With r2SCAN+rVV10, we obtain for the etch step (*Si)2SiCl2 + Cl2(g) → (*Si)SiCl3 + *SiCl (Cl2 breaking the Si-Si back bond; once the site has reacted with 1 Cl2) on dimerized Si₀.₅Ge₀.₅(100)-(2×1) with all dimer atoms singly capped by chlorine (Si site, nearest neighbors before the step: Cl 2.04 Å, Cl 2.06 Å, Si 2.33 Å, Si 2.33 Å, bond broken: 2.33 Å, cell area: 1.22 nm²) (remark: includes the strain of a crowded layer; one random arrangement of the alloy) a transition-state Si-Cl distance, shorter of the two bonds made of 2.80 angstrom, a transition-state Si-Cl distance, longer of the two bonds made of 4.03 angstrom, a TS bond distance of the Cl–Cl bond cleaved in the reaction of 2.15 angstrom and a TS bond distance of the Si–Si bond cleaved in the reaction of 2.56 angstrom.
Calculations on an ordered monolayer of the carboxylic acid C9H18O2 (R-COOH → RCOO* + ½ H2, R = octyl) on adsorbate-free RuAl(110) with rev-vdW-DF2 (remark: not checked against measurements; r2SCAN+rVV10's magnetism here may be an artefact; a small difference, which magnifies errors) yield a ΔE_rxn per additional molecule for a coverage change from 3.19 to 3.99 nm⁻² (exothermic if negative) of -2.4 eV and a ΔE_rxn per additional molecule for a coverage change from 3.99 to 5.32 nm⁻² (exothermic if negative) of -2.0 eV.
With HSE, we obtain for Mo in an interstitial position in ordered inverse spinel zinc orthostannate (space group P4₁22) (remark: a lower state may be missing; less sure for a partly filled d or f shell; an unsure finite-size correction; a charge may not be stable; the host's gap may be too narrow; this method missed its lab check) an ε(6+/5+) − E_v of 0.81 eV and an E_c − ε(6+/5+) of 2.50 eV.
Calculations on an O atom (bonded to 1 In and 4 Zn; 3.58 Å from the defect) at an O vacancy (charge +2; the missing O was bonded to 2 In and 2 Zn; nearest metals In at 2.4 Å, In at 2.5 Å, Zn at 2.6 Å, Zn at 2.6 Å and Zn at 3.4 Å) in indium zinc oxide (amorphous, 1 In per 5 Zn) with LAK on r2SCAN geometries (remark: such values missed their lab check; a learned potential made the glass) yield a ¹⁷O quadrupole coupling C_Q (eQV_zz/h) of 2.87 MHz.
Calculations on a surface Co atom (bonded to 9 Co, and to S of the adsorbate; 0.1 Å above the adsorbate-free surface's top heavy atom; one of 2 alike) beside intact adsorbed H2S on adsorbate-free Co (0001) facet (adsorbate coverage of 1.19 per nm²) with r2SCAN+rVV10 (remark: at best metastable, as a reacted form is lower) yield a shortest Co-Co bond distance of 2.43 angstrom, a max. Co-Co bond distance of 2.54 angstrom and an interatomic distance of the Co-S bond (substrate to adsorbate) of 2.21 angstrom.
With harmonic transition-state theory on rev-vdW-DF2, we obtain for AlI₃* → AlI₂* + I* on Cl-precovered, Al-terminated Al₃Ta(110) (8.6 Cl/nm²) (lateral cell area: 1.4 nm²) (remark: this method missed its lab check on clean surfaces' barriers; the surface itself rearranges; the layer rearranges into a lower form than its reference; the layer has a lower arrangement that the search missed; counts from the reactant's rearranged layer; may include a further rebuilding of the surface; may be too fast, as any rise to the separated fragments isn't counted) a log10 of the forward rate constant in s⁻¹ at 200 °C of -1.3, a log10 of the forward rate constant in s⁻¹ at 300 °C of 1.1 and a log10 of the forward rate constant in s⁻¹ at 400 °C of 2.8.
With RPBE on rescaled r2SCAN geometries, we obtain for the bound O–vacancy pair, with the vacancy on the C site, in vanadium carbide (space group Fm3̄m) (C vacancy creation plus O insertion beside 6 V, chemical potentials set by O₂ gas and pure carbon) (remark: not checked against measurements; run without spin, though r2SCAN would give the crystal moments) an E_sol (no ZPE) of -2.77 eV and a solution energy including r2SCAN zero-point energy of -2.75 eV.
With optB88-vdW//rev-vdW-DF2, we obtain for the reaction Zr(N(CH3)2)3(Cp)* → Zr(N(CH3)2)3* + (Cp)* on Al-terminated D023-ZrAl3(110) (remark: this method puts whole depositions too far uphill) a reaction energy for separately adsorbed reactants and products of -0.64 eV.
Calculations on the transition state of the gas-phase abstraction Cu(iPr-amd) + O → Cu(CH3CH(CH3)NC(CH3)NC(CH3)CH3) + OH (triplet path; iPr-amd: N,N'-diisopropylacetamidinate) with ωB97X-D3(BJ) yield a magnitude of the imaginary wavenumber of 1553 cm-1, a copper–oxygen interatomic distance for the additional bond joining the reactants of 1.80 angstrom, a MBO(Cu–O) for the additional bond between reactants 1 and 2 of 0.96, a Hirshfeld group charge Q of the atoms originating from the first reactant of 0.44 e and a fragment spin population of reactant 1 of 1.28.
Calculations on the gas-phase ligand-exchange reaction MoOF₄ + TiCl₄ → MoOClF₃ + TiCl₃F with ωB97X-D3(BJ) yield a newly formed Mo–Cl bond distance in product 1 of 2.26 angstrom, a Mayer bond order of the new Mo-Cl bond in the first product of 1.08, a Hirshfeld partial charge on the Mo atom of the first product of 1.05 e, a length of the newly formed Ti–F bond in the second product of 1.73 angstrom, a Ti-F Mayer BO (bond formed, product 2) of 1.03 and a q_Hirshfeld(Ti) in product 2 of 0.52 e.
Calculations on the reaction Rh(acac)(cod)* → Rh(cod)* + acac* on Rh(111) precovered with 4.5 C2H5 per nm² (1.57 nm² cell, acac: acetylacetonate, cod: 1,5-cyclooctadiene) with rev-vdW-DF2 (remark: this method missed its lab check on clean surfaces' barriers; the barrier may be too high, as the path starts above the reactants' lowest state; it binds differently on the clean surface; the clean surface's value is doubtful) yield a transition-state energy relative to that on the clean surface, both referenced to the gas phase of 2.96 eV.
Calculations on an O atom (bonded to 2 In and 1 Ga at 1.84 to 2.17 Å) in amorphous In-Ga-Zn oxide (In:Ga:Zn = 2:1:3) (defect-free, quenched sample 3) with r²SCAN (remark: such values missed their lab check; a learned potential made the glass) yield a ¹⁷O quadrupole coupling C_Q (eQV_zz/h) of 5.20 MHz and an EFG asymmetry parameter η of 0.21.